First-principles data

We ran r2SCAN+rVV10 on antifluorite magnesium germanide (at p = 1.5 GPa) and found that its mean electron effective mass is 0.24 electron masses. Experiment gives Mg2Ge (Fm-3m) at ambient pressure an electron mass of 0.18 m_e.

We ran PBEsol on Ca₂ZrSnO₆ in I4/m (remark: doubtful) and found that its mean electron effective mass is 0.56 electron masses.

When ScCu₂GaO₄ in P312 (under biaxial strain of -1.5% in the (0001) plane) is calculated with PBEsol, the mean electron effective mass is 0.59 electron masses.

When GeMoN2F4 in Amm2 is calculated with PW91 (remark: doubtful), the mean electron effective mass is 3.86 electron masses.

When Li₂ZrMoO₆ in R3 is calculated with PBE (remark: doubtful), the mean electron effective mass is 1.55 electron masses.

When rock-salt lead selenide in Fm-3m (under biaxial strain of -0.8% in the (001) plane) is calculated with PBE, the mean electron effective mass is 0.13 electron masses. Experiment gives unstrained PbSe (Fm-3m) an electron mass of 0.07 m_e (300 K).

We ran PBEsol on ScAl₂GaO₆ in R3 (applied [1-100]–[0001] shear of +3.38%) and found that its mean electron effective mass is 0.44 electron masses.

When Na₂SnHfO₄ in Cm is calculated with rev-vdW-DF2, the mean electron effective mass is 0.43 electron masses.

When NaSb2NbO6 in P4mm (at 4 GPa) is calculated with rev-vdW-DF2, the mean electron effective mass is 0.54 electron masses.

We ran PBEsol+U on Y₂GeTiO₆ in R32 (remark: doubtful) and found that its mean electron effective mass is 2.29 electron masses.

When KCuAgI₃ in Pmm2 is calculated with PBEsol, the mean electron effective mass is 0.20 electron masses.

When NaCuO in I4/mmm (+2% (001) biaxial strain, out-of-plane dimension fixed) is calculated with LDA, the mean electron effective mass is 0.59 electron masses.

When ordered Mg₀.₅Zn₀.₅S₀.₂₅Te₀.₇₅ in Pm (under biaxial strain of +1.6% in the (001) plane) is calculated with PBE+D3(BJ), the mean electron effective mass is 0.12 electron masses.

We ran r2SCAN+D3(BJ) on Sn3S4Se2 in Cm (-0.75% biaxial strain in the (001) plane) (remark: doubtful) and found that its mean electron effective mass is 0.39 electron masses.

When Li₂AgAuPd₂O₄ in Pmm2 (under biaxial strain of +1% in the (100) plane) is calculated with PBE (remark: doubtful: the gap is so narrow that the bands may be inverted), the mean electron effective mass is 0.76 electron masses.

When ordered BaZr₀.₅Ti₀.₅O₃ in Fm-3m is calculated with TPSS, the mean electron effective mass is 0.62 electron masses.